Calculated properties

With r2SCAN, we obtain for Bi₃Ni₁₁As₁₀ (R3̄m, rhombohedral) a net magnetization of 0.00 μB/atom.